First-principles data

- InAl2As3 [P3m1]: PET-MAD-S 1.6 (machine-learned potential) atomic volume 24.7 Å³/atom